vanadium nitride (V<sub>6</sub>N) in No. 162 (at the lattice parameters of Ti<sub>6</sub>N) was studied in HSE06, where its theoretical band gap equals 0.00 eV.

Within LDA, BAlN2 in R3m is found to have a hole mass (harmonic mean over directions) of 0.896 m_e.

Na2AgTlBr3Cl3 in P1 was studied in sX-LDA (remark: doubtful: the cell may not be fully relaxed), where its theoretical smallest direct gap equals 1.607 eV.

Within r2SCAN, the Rh-Cu-Ni-Al compound Rh<sub>6</sub>CuNiAl<sub>4</sub> in No. 139 (biaxial ε<sub>∥</sub> = -2.25%, (100) plane) (remark: without LO-TO splitting) is found to have a highest zone-center phonon of 395 cm⁻¹.

Sc4Cu3 in R-3m (on the lattice of Sc4Ir3) was studied in PBEsol, where its phonon-limited resistivity at 300 K equals 52.2 μΩ cm.

calcium metavanadate in No. 12 was studied in GW (G0W0@r2SCAN), where its theoretical band gap equals 5.06 eV.

Within HSE06, barium lanthanum bismuth oxide (Ba<sub>2</sub>LaBiO<sub>6</sub>) in No. 225 (remark: doubtful: it includes the strain energy of another functional's geometry) is found to have a formation energy of -2.37 eV per atom.

the V-Au compound VAu in No. 129 (at p = 16 GPa) was studied in MACE-MPA-0 (machine-learned potential) (remark: doubtful: it relaxed to a cell whose proportions differ from the given one's by over 8%), where its lowest optical phonon at the zone centre (negative if imaginary) equals 103.6 cm⁻¹.

Mg<sub>5</sub>Se<sub>2</sub>STe<sub>2</sub> in No. 8 was studied in revTPSS, where its hole mass (harmonic mean over directions) equals 0.620 m_e.

the W-Ni-Pd compound WNiPd<sub>3</sub> in No. 8 was studied in r2SCAN, where its mean distance from Pd to its 12 nearest neighbours equals 2.717 Å and its mean distance from Ni to its 12 nearest neighbours equals 2.700 Å.

dihafnium silicide in No. 140 (+2.4% biaxial strain in (001), no Poisson relaxation) was studied in HSEsol (remark: without LO-TO splitting), where its highest zone-center phonon equals 335 cm⁻¹.

HfWMo2Te8 in C2, #5 was studied in r2SCAN+rVV10, where its mean distance from W to its 6 nearest neighbours equals 2.744 Å and its mean distance from Hf to its 6 nearest neighbours equals 2.833 Å.

the Rb-Sr-Bi compound RbSrBi in No. 129 was studied in WC, where its lowest optical phonon at the zone centre (negative if imaginary) equals 28.61 cm⁻¹.

Al<sub>4</sub>SbP<sub>3</sub> in No. 4 was studied in HISS, where its volume equals 20.4 Å³ per atom.

Within HSE06, Sc<sub>2</sub>GeO<sub>5</sub> in No. 36 is found to have a lowest optical phonon at the zone centre (negative if imaginary) of 67.41 cm⁻¹.

Within PBEsol, potassium lithium cadmium telluride (KLiCdTe<sub>2</sub>) in No. 156 (remark: doubtful) is found to have a static dielectric constant of 9.8.